Calculated properties

- PtY2BaO5 (P4/mbm): r²SCAN E_f -3.0 eV/atom